1. As2CaNi2 (I4/mmm, no. 139), (100)-oriented surface, film 6.2 angstroms in thickness: LDA surface energy 1.3 J/m²
2. InN2Sc (P3m1, no. 156), (11-20)-oriented surface, film 7.1 angstroms in thickness: PBEsol mean distance to the nearest neighbour 2.053 Å, distance between the film's outermost nuclei 5.444 Å, shortest distance between two atoms 2.003 Å
3. Mg5Zn2O7 (C2/m), neutral O vacancy (next to 4 Mg and 2 Zn), 56-atom cell, from the pure elements: r2SCAN defect formation energy 6.1 eV
4. O4TiZr (I-4m2, no. 119), (100)-oriented surface, film 3.9 angstroms in thickness: HSE06 electron affinity 2.9 eV
5. As2BiO8Sb (Pm, no. 6): PBEsol volume 15 Å³ per atom
6. GaP, (110)-oriented surface, film 7.7 angstroms in thickness: PBE+D3(BJ) surface energy 1.0 J/m² [observed: surface energy = 1.9 J/m² (zinc-blende, (110) face)]
7. AlSe (C2/m, no. 12): LDA volume 25 Å³ per atom
8. GeSeSnTe (Pmc21, no. 26): rev-vdW-DF2 hole mass (harmonic mean over directions) 0.304 m_e
9. GeSn (R-3m, no. 166), (0001)-oriented surface, hydrogen-terminated film, 21.2 Å thick: PBEsol (remark: doubtful) density of states within about 0.2 eV of the Fermi level 0.027 states/eV per atom
10. ZnCdTi2O6 (R3): SevenNet-0 (machine-learned potential) bulk modulus 153 GPa
11. AgAlTe2 (P3m1), (11-20) surface, 8.8 Å film: PBE ionization potential 5.2 eV
12. C2SiW (R3m, no. 160), (11-20)-oriented surface, film 6.2 angstroms in thickness: PBEsol (remark: doubtful: the gap is so narrow that the bands may be crossed or inverted) theoretical band gap 0.1 eV